formula, case, functional, remark, result
clean Al(110) + 8.9 Br/nm², "recoil ejection of AlBr2 from the surface, whole AlBr2 group kicked along the outward surface normal, 2 Al–Br bonds to the surface, group's Al atom 1.16 Å below the topmost atom, 0.90 nm² cell, 0 K", r2SCAN molecular dynamics, this method missed its lab check on differences between elements' cohesive energies; the threshold for a recoil of one of its atoms alone could be quite different, threshold recoil energy (at which the Al leaves as AlBr3) 2.96 eV
HCl/Ge(100) at a coverage of 4.7 HCl per nm² (starting from the clean p(2×2) buckled-dimer surface), "recoil ejection of H from the surface, momentum imparted along the outward normal to H lying 0.50 Å below the uppermost atom and held to the surface by 1 H-Ge bond, 1.28 nm² surface cell at 0 K", r2SCAN molecular dynamics, this method missed its lab check on differences between elements' cohesive energies, threshold recoil energy 3.29 eV; ratio of the threshold recoil energy to the frozen-atom removal energy 1.01
"reconstructed, unterminated monoclinic ZrO2 (001)", "recoil ejection of O from the surface, O knocked outward at 0° to the surface normal, no atom higher, 2 O-Zr bonds to the substrate, 1.07 nm² supercell at 0 K", r2SCAN molecular dynamics, not checked against measurements, threshold recoil energy 9.99 eV; ratio of the threshold recoil energy to the frozen-atom removal energy 1.07
originally bare monoclinic HfO2(-111) on which O has been replaced by 2 Cl at 3.1 per nm², "recoil ejection of Hf from the surface, Hf pushed directly away from the surface along its normal, 5 Hf-O and 1 Hf-Cl bonds holding it, 2.63 Å beneath the uppermost atom, 1.31 nm² cell at 0 K", r2SCAN molecular dynamics, "not checked against measurements; may be off, as the trajectory didn't conserve energy well; it probably has to squeeze past another atom", threshold recoil energy (at which the Hf leaves as HfO2) 22.0 eV